Calculated properties

formula & symmetry & system & theory & remark & result \\
\hline
non-crystalline In–Ga–Zn oxide with [In]:[Ga]:[Zn] = 2:1:2 & - & O atom (bonded to 2 In and 2 Zn; 2.86 Å from the defect) at interstitial H (charge +1; as a hydroxyl; nearest metals In at 2.5 Å, Ga at 2.7 Å, In at 2.7 Å, In at 2.9 Å and Ga at 2.9 Å) & r²SCAN & such values missed their lab check; a learned potential made the glass & ¹⁷O quadrupolar coupling constant C_Q -2.72 MHz; electric field gradient asymmetry parameter 0.84 \\
the second transition state in the aqueous cleavage of the Ge-Ge bond of GeHF2-GeH3 (a cluster model of germanium) by HF & - & 3 further explicit waters, etchant at 1 mol/L, associative path; at this point: Ge-Ge breaks & B3LYP-D4/C-PCM & the vibrations don't confirm a saddle & germanium–germanium separation along the bond to the leaving group 3.560 Å; unsigned wavenumber of the imaginary mode 28 cm^-1 \\
H2 adsorbed on Ir(111) precovered with 23.3 B per nm² & - & 1.03 nm² cell & rev-vdW-DF2 & this method missed its lab check on clean surfaces; the search may have missed a lower arrangement of the layer & ΔE$_{ads}$ (negative for stable adsorption) -0.09 eV; change in E$_{ads}$ with respect to the pristine surface (positive = less strongly bound) -0.04 eV \\
β-silicon nitride & - & $\mathrm{Ga_{Si}}$, charge -1, defect conc. 1E20 cm-3, w/o free-carrier scattering & r2SCAN + T-matrix and Boltzmann transport & this method missed its lab check on dopants that give free carriers; the defect's scattering is probably a little low; this method makes the pure crystal's conductivity far too high & κ$_{lat}$ perpendicular to c at 300 K 74.2 W/m·K; c-axis lattice thermal conductivity κ$_L$ at 300 K 133 W/m·K \\
a free-standing (001) film of 6 cation layers cut from polar orthorhombic (Pca21) HfO2 & - & polar axis c, with 1 × (O replaced by N on the positive face and O replaced by F on the negative face) per 26 Å² cell & r2SCAN+rVV10 & not checked against measurements & average bond distance in metal layer 1 counting from the positively polarised surface 2.043 Å; average bond distance in metal layer 2 counting from the positively polarised surface 2.128 Å; average bond distance in metal layer 3 counting from the positively polarised surface 2.132 Å; average bond distance in metal layer 4 counting from the positively polarised surface 2.132 Å; average bond distance in metal layer 5 counting from the positively polarised surface 2.133 Å; average bond distance in metal layer 6 counting from the positively polarised surface 2.086 Å \\
palladium silicide & P$\bar{6}$2m & $\mathrm{N_{i}}$, N$_2$ partial pressure of 1 bar, provided no compound precipitates & r²SCAN & not checked against measurements & common logarithm of the equilibrium N-to-host atom ratio in solid solution at 100 °C -30.7; common logarithm of the equilibrium N-to-host atom ratio in solid solution at 400 °C -19.0; common logarithm of the equilibrium N-to-host atom ratio in solid solution at 800 °C -13.5 \\
one Sr atom on free-standing monolayer h-BN with a six-atom hole (one ring) whose 6 rim atoms each carry one H & - & - & rev-vdW-DF2 on r2SCAN+rVV10 geometries & not checked against measurements & penetration barrier through the sheet from the landing site 1.81 eV \\
otherwise clean Si(001)-2×1, strained by +3.0% in its plane & - & reaction Cl* + H* → HCl(g) (recombinative desorption) at neighbouring atoms of two dimers in one row (Si-Cl and Si-H), 2.51 nm² cell & r2SCAN+rVV10 & a bare dimer is flat rather than buckled in some state; on this stretched face a flat dimer may be lower; the saddle may be that of another motion & d(Cl–H) at the TS (bond formed) 1.32 Å; transition-state interatomic distance of the Si–H bond broken in the reaction 2.42 Å; transition-state interatomic distance of the Si–Cl bond broken in the reaction 3.66 Å; lower bound on the TS imaginary frequency 24 cm^-1 \\